Simulation summary

## BaSb2 in P21/m, r2SCAN structure, axes b < a < c
PBEsol + Boltzmann transport with a constant mean free path results
remark: not checked against measurements; without dispersion, so weakly bound layers or chains may lie too far apart
transverse orbital magnetoresistance ratio averaged over three axes for field times mean free path of 100 T nm: 4.4 %
transverse orbital magnetoresistance ratio averaged over three axes for field times mean free path of 1000 T nm: 120 %
longitudinal orbital magnetoresistance Δρ/ρ at Bℓ = 100 T nm, averaged over three axes: 1.5 %
longitudinal orbital magnetoresistance Δρ/ρ at Bℓ = 1000 T nm, averaged over three axes: 18 %

## 3-layer H-MoTe₂ with AbA CaC AbA stacking, sites lettered from the bottom, anions in capitals
rev-vdW-DF2 results
remark: not checked against measurements
a (constrained to the monolayer lattice constant a_ML): 3.523 Å
binding energy per interface between layers: 22.70 meV/Å²
potential step (top vacuum minus bottom vacuum): 0.0 mV
out-of-plane 2D polarization (positive upward): 0.000 pC/m

## InGaZnO₄ (amorphous, low density, 5.24 g/cm³), Zn atom (with a share of the trapped electrons; neighbours O at 1.98, 1.99 and 2.02 Å; nearest metal In at 2.66 Å; 4.3 Å from the defect) at interstitial H (charge -1; as a hydroxyl; nearest metals Ga at 2.5 Å, In at 2.6 Å, In at 2.9 Å, Ga at 2.9 Å and In at 3.0 Å)
r2SCAN results
remark: such values missed their lab check; a learned potential made the glass; metals trap two of the electrons, and in HSE06 such forms are almost never as stable as charge +1; includes a lasting rearrangement of the glass
⁶⁷Zn C_Q: 11.6 MHz
quadrupole asymmetry parameter η: 0.66

## surface-chlorinated rutile-type TiO₂(110) with Cl areal densities of 2.6 nm⁻² (terminal) and 2.6 nm⁻² (bridging), etch step *TiCl + HCl(g) → *TiCl-Cl + H (on 1 O) (HCl splitting its H-Cl bond), 1.15 nm² cell
RPBE//r²SCAN+rVV10 results
remark: not checked against measurements; includes the strain of a crowded layer; other bonds change too; sensitive to the slab's thickness; the product isn't quite the equation's
E(product) − E(separated reactants): -0.09 eV

## a-In–Ga–Zn–O with cation ratio In:Ga:Zn = 2:1:2, O atom (bonded to 3 In and 1 Zn at 2.07 to 2.20 Å), defect-free, quenched sample 3
HSE06 on r²SCAN geometries results
remark: such values missed their lab check; a learned potential made the glass
¹⁷O quadrupolar coupling constant C_Q: -2.32 MHz

## intermediate in the gas-phase ligand-exchange reaction Nb(CH₃)₃Cl₂ + BH₃ → NbH(CH₃)₃Cl + BH₂Cl, singlet, with both the old and the new bonds
r²SCAN-D4//ωB97X-D3(BJ) results
remark: not checked against measurements
enthalpy at 298 K with respect to the infinitely separated reactants: -87.9 kJ mol⁻¹

## an isolated pair of neutral P and Hg atoms, lowest electronic state found, the interaction energy over the bare nuclei's repulsion
scalar-relativistic r²SCAN results
remark: not checked against measurements
ratio of the interatomic potential to the unscreened nuclear Coulomb repulsion at 0.25 Å: 0.160
ratio of the interatomic potential to the unscreened nuclear Coulomb repulsion at 0.3 Å: 0.123
ratio of the interatomic potential to the unscreened nuclear Coulomb repulsion at 0.35 Å: 0.0970
ratio of the interatomic potential to the unscreened nuclear Coulomb repulsion at 0.4 Å: 0.0772
ratio of the interatomic potential to the unscreened nuclear Coulomb repulsion at 0.45 Å: 0.0617
ratio of the interatomic potential to the unscreened nuclear Coulomb repulsion at 0.5 Å: 0.0498

## reaction CuCl* → Cu* + Cl* on Al-terminated θ-CuAl2(001) precovered with 4.1 CH3 per nm², 1.46 nm² cell
optB88-vdW//rev-vdW-DF2 results
remark: this method puts whole depositions too far uphill; the surface itself rearranges; an adsorbed state may be short-lived; it may split as it lands; an adsorbed atom has sunk below the surface
reaction energy at infinite separation of the adsorbed species: -0.60 eV

## free pair of neutral magnesium and potassium atoms, lowest electronic state found, spin-unrestricted
scalar-relativistic r²SCAN results
excess of α over β electrons at an interatomic distance of 0.9 Å: 1
excess of α over β electrons at an interatomic distance of 1 Å: 1
excess of α over β electrons at an interatomic distance of 1.1 Å: 1
excess of α over β electrons at an interatomic distance of 1.2 Å: 1
excess of α over β electrons at an interatomic distance of 1.3 Å: 1
excess of α over β electrons at an interatomic distance of 1.4 Å: 1

## one N atom replacing one O atom in amorphous In-Ga-Zn oxide (In:Ga:Zn atomic ratio 3:1:1), at an O site originally bonded to Zn at 2.07 Å, In at 2.12 Å, In at 2.16 Å, In at 2.22 Å
HSE06 (relaxed in HSE06) results
remark: a learned potential made the glass; not checked against measurements, and a related check on crystals missed; the RPA puts such levels lower in energy; one site in one model
(+/-) CTL below the CBM: 0.85 eV

## amorphous In2O3, O atom (bonded to 4 In; 3.83 Å from the defect) at interstitial H (charge -1; as a hydroxyl; nearest metals In at 2.2 Å, In at 2.4 Å, In at 2.5 Å, In at 3.0 Å and In at 3.4 Å)
HSE06 on r²SCAN geometries results
remark: such values missed their lab check; a learned potential made the glass; it may ionize in a larger cell; metals trap two of the electrons, and in HSE06 such forms are almost never as stable as charge +1; the sign means little, as η is near 1
¹⁷O quadrupolar coupling constant C_Q: -2.32 MHz

## Ga substituting for one Cu atom at a depth of 5.4 Å in Cu(100)
rev-vdW-DF2 results
remark: this method missed its lab check on pure metals
ΔE_sub (Ga from GaH₃(g) − 3/2 H₂(g), Cu to Cu(s)): -1.88 eV

## monoclinic hafnium oxide, O vacancy defect (VO), charge +1, spin 1/2, on the O site with 3 Hf at a mean 2.08 Å, about C1 symmetry, nucleus: Hf with 7 O at 2.04 to 2.24 Å, 6.25 Å from the atom with the most spin
r²SCAN on HSE06 geometries results
remark: hardly checked against measurements for such a metal; the orbital term is left out, and may be large; the isotropic part lacks core polarization
isotropic hyperfine coupling constant of ¹⁷⁷Hf: 11.1 MHz
axial hyperfine constant b of hafnium-177 with A∥ = a + 2b: 0.49 MHz

## gas-phase reaction Hf(CH3CH(CH3)O)4 + SiH3OH → Hf(CH3CH(CH3)O)3(OSiH3) + CH3CH(CH3)OH, second reactant: a molecular model of a lone silanol, in its smallest model; surface modeled: silica
PBE0-D3(BJ)//ωB97X-D3(BJ) results
remark: not checked against measurements; the saddle lies below the separated products
enthalpic barrier at 298 K from infinitely separated reactants along the singlet reaction path: -43.2 kJ mol⁻¹

## GaN(0001), with three Cl for every four top Ga atoms, etch step *GaCl + *N + HF(g) + H2O(g) → *GaCl-F + *N-H + H2O(g) (HF splitting its H-F bond over GaCl and N, with H2O as the proton's relay), at a site where one N atom starts bonded to Ga at 1.93, Ga at 1.94, Ga at 1.95, Ga at 1.98 Å, 1.05 nm² cell
rev-vdW-DF2//r²SCAN+rVV10 results
remark: not checked against measurements; other bonds change too; the polar slab has an unscreened field; the product isn't quite the equation's
reaction energy ΔE = E(separated products) − E(separated reactants): 0.66 eV
reaction energy from the separated reactants to the adsorbed products, before desorption: 0.04 eV
desorption energy of the product molecule: 0.61 eV

## gaseous Cr(OH)2, name: dihydroxochromium
ωB97M-V//ωB97X-D3(BJ) results
Cr 3d contribution to the hole orbital after ionisation without geometry relaxation: 53 %
Cr 4s contribution to the hole orbital after ionisation without geometry relaxation: 22 %
O 2p contribution to the hole orbital after ionisation without geometry relaxation: 20 %
proportion of the orbital losing an electron on vertical ionization that is not described by the free atoms' occupied shells: 5 %
root-mean-square radius of the orbital emptied on vertical ionisation: 1.4 Å

## zinc blende gallium arsenide in F4̄3m, no. 216, Cl atom occupying an As lattice site (ClAs), charge +2
r2SCAN results
remark: rough, as a distortion around the defect is nearly unstable
stretching force constant between chlorine and each of its 4 nearest gallium atoms: -0.6 eV/Å²

## diamond cubic silicon, Ge–S complex (GeSi–SSi), charge +2, atom: S with 3 Si at 2.39 to 2.40 Å and 1 Ge at 2.59 Å, part of the defect
r²SCAN ΔSCF results
remark: such values missed their lab check, which had only other elements; one k-point can split like atoms by about 0.3 eV
initial-state contribution to the S 2p core-level shift relative to substitutional S on the Si site in charge state 0: 1.16 eV

## amorphous oxide of In and Ga in the atomic ratio 1:1, In atom (neighbours O at 2.04, 2.05 and 2.11 Å; nearest metal Ga at 3.02 Å; 1.97 Å from the defect) at an O vacancy holding one H (charge 0; as H on metal; the missing O was bonded to 3 Ga; nearest metals Ga at 1.8 Å, In at 2.0 Å, Ga at 2.7 Å, Ga at 3.3 Å and Ga at 3.4 Å)
r2SCAN results
remark: a learned potential made the glass; this form is never the stable one in HSE06
atomic s spin population ρ_s in the PAW sphere: 0.026 electrons
spin-up minus spin-down p occupancy of the atom's PAW sphere: 0.057 electrons
atomic d spin population ρ_d within the PAW radius: 0.016 electrons

## h-BN-like AlN with 6.25% Zr and 2.08% compensating vacancies on the cation sublattice, constrained to be planar, stress-free, one quasi-random Al44Zr3N48 cell
r2SCAN results
remark: not checked against measurements
a-axis lattice constant: 3.328 Å
lattice parameter c: 4.187 Å

## amorphous oxide of In and Zn in the atomic ratio 5:1, O atom (bonded to 4 In; 2.63 Å from the defect) at interstitial H (charge -1; as H on metal; nearest metals In at 1.9 Å, In at 2.0 Å, In at 2.7 Å, In at 2.9 Å and In at 3.4 Å)
r2SCAN results
remark: such values missed their lab check; a learned potential made the glass; usually not the lowest form at this charge; includes a lasting rearrangement of the glass
¹⁷O quadrupolar coupling constant C_Q: 2.88 MHz
quadrupole asymmetry parameter η: 0.84

## periclase (magnesium oxide), oxygen divacancy (VO–VO), in its lowest form at each charge
HSE06 results
remark: the supercell may bias an open shell's anisotropy; not checked against measurements
lower bound over defect orientations of the formation energy change per unit tensile biaxial strain in the (001) plane, charge +1, Fermi level at VBM: -70 meV/%
(dE_f/dε_∥)_max over orientations, (001) biaxial strain, tension positive, q = +1, E_F = E_VBM: -52 meV/%
minimum ∂E_form/∂ε over orientations, uniaxial tension along [110] with lateral relaxation, charge state +1, Fermi level at E_v: -33 meV/%
maximum strain derivative of the defect formation energy over orientations, uniaxial tension along [110], charge state +1, Fermi level at the VBM: -19 meV/%

## clean W(110), reaction Hf(NEtMe)4 → C12H31HfN4* + H* (by C-H scission; Hf(NEtMe)4 = tetrakis(ethylmethylamido)hafnium) at a full inhibitor layer of acetylacetone (enol) (bound by Hacac → C5H7O2* + ½ H2; 2.7 per nm²), 1.48 nm² cell, gas at 10 Pa
transition-state theory on rev-vdW-DF2//r²SCAN+rVV10 results
remark: not checked against measurements; a product has no bond to the surface, and might desorb; assumes that the H is carried off; with estimated vibrations
log10 of the net turnover frequency in s⁻¹ at 150 °C, neglecting competing reactions: -22.4
log10 of the net turnover frequency in s⁻¹ at 250 °C, neglecting competing reactions: -19.5
log10 of the net turnover frequency in s⁻¹ at 350 °C, neglecting competing reactions: -17.5

## non-crystalline SiO₂ carrying 4.1 Si-CH₃ moieties per nm², etch step (*O)3Si(CH3) + HF(g) + HF(g) → (*O)3SiF + CH4(g) + HF(g) (HF replacing CH3, with a second HF as the proton's relay), at the Si that starts bonded to O at 1.62, O at 1.64, O at 1.67 and C at 1.85 Å, whose 1.85 Å bond breaks, 1.45 nm² cell
transition-state theory on HSE06-D3(BJ)//r²SCAN+rVV10 with a ωB97M-V cluster correction results
remark: r2SCAN+rVV10 missed its lab check on barriers; may include the release of crowding strain; one patch of a glass that a learned potential made; one site of one small amorphous model
log₁₀ of the surface reaction rate constant k (s⁻¹) from the adsorbed state at 25 °C: -28.5
log₁₀ of the surface reaction rate constant k (s⁻¹) from the adsorbed state at 250 °C: -11.5
log₁₀ of the surface reaction rate constant k (s⁻¹) from the adsorbed state at 600 °C: -2.5

## gas-phase reaction Zn(C2H5)Cl → ZnCl + C2H5
ωB97M-V//PBE0-D3(BJ) results
remark: not checked against measurements
ΔH_rxn at 298 K: 289.0 kJ mol⁻¹

## Ge(110) surface with each topmost Ge atom bonded to one H atom, etch step (*Ge)(*GeH)2GeH + H2O(g) → (*Ge)(*GeH)2Ge(OH) + H2(g) (H2O replacing H), 1.36 nm² cell
HSE06-D3(BJ)//r²SCAN+rVV10 with a ωB97M-V cluster correction results
remark: r2SCAN+rVV10 missed its lab check on barriers
E_a (from the adsorbed state): 1.99 eV
TS energy relative to isolated reactants: 1.87 eV
backward barrier from the surface-bound products: 1.89 eV
largest forward energy span between any two states of the reaction profile, including desorption: 1.99 eV

## molybdenum in Im3̄m, no. 229, free-standing (111) slab, 0.73 nm thick,, 8 atomic layers, with 5.8 N atoms/nm² adsorbed in an ordered layer on the top face, 300 K, current along [10-1]
r2SCAN results
remark: not checked against measurements
width-normalised Sharvin conductance G_Sh/W: 3.51 G₀/nm
ballistic Landauer conductance per cross-sectional area G/A: 0.373 ×10¹⁵ S/m²
bulk-normalized ballistic conductance per area: 0.324
conductivity ratio σ/σ_bulk assuming equal, constant relaxation times: 0.0909
G_bal/G_bal,clean along the same crystal direction: 0.486

## Si_2O≡Si dangling bond near the interface in Si(001)/SiO₂/HfO₂, 0.5 Å into the Si from interface 4, the lower (001) face of Si against SiO2, total charge 0, reaction: among the atoms of Si-H + HF, a step that breaks Si-H, O-H and Hf-F and forms Si-F, Hf-H and H-H
RPBE results
remark: one path at one site in one model; not checked against measurements
final-state energy minus the summed energies of the separate neutral passivated site and gas-phase HF molecule: -1.05 eV
ΔE of reaction, isolated reactants to isolated products: -1.13 eV

## a-In–Ga–Zn–O with cation ratio In:Ga:Zn = 10:1:1, In atom (bonded to 7 O; to 6 O without the defect; 3.21 Å from the defect) at interstitial H (charge -1; as a hydroxyl; nearest metals In at 2.4 Å, In at 2.5 Å, In at 2.5 Å, In at 2.6 Å and In at 3.1 Å)
r2SCAN results
remark: such values missed their lab check, which had only other elements; a learned potential made the glass; it may ionize in a larger cell; metals trap two of the electrons, and in HSE06 such forms are almost never as stable as charge +1; includes a lasting rearrangement of the glass
QCC C_Q for In-115: 248 MHz
quadrupole asymmetry parameter η: 0.83

## coherent interface of C54 TiSi2(001) with O-terminated α-quartz SiO2(0001), matched at 1:1 surface cells, rotated by 0.1°, SiO2 strained by -2.9% and -3.4%, with a the shortest axis and c the longest
PBEsol results
remark: the same calculation in r2SCAN missed its lab check; an idealized interface; the partner is strained, as a thick film wouldn't be; the bare oxygen-rich face may have a lower form; its electronic or magnetic state is unsure
W_sep (each side retains its interfacial atoms): 6.21 J m⁻²

## hydroxylated monoclinic ZrO₂(1̄11) with 4.5 bridging OH nm⁻², reaction O-H* + HfCl4 → O-HfCl3* + HCl, 1.33 nm² cell, gas at 10 Pa
transition-state theory on r²SCAN+rVV10 results
remark: not checked against measurements; with estimated vibrations
E_a,des of the gaseous product at 250 °C (Arrhenius): 0.50 eV
log10 of the prefactor of desorption of the gaseous product in s⁻¹ at 250 °C: 15.2
log10 of the desorption rate constant of the gaseous product in s⁻¹ at 250 °C: 10.4

## free pair of neutral chlorine and lutetium atoms, lowest electronic state found, classical scattering by the repulsive part of the potential, by centre-of-mass energy
scalar-relativistic CCSD(T) results
remark: not checked against measurements; less sure, as one determinant describes the pair poorly
momentum-transfer cross section at 100 eV: 4.15 Å²
momentum-transfer cross section at 300 eV: 2.52 Å²
momentum-transfer cross section at 1000 eV: 1.33 Å²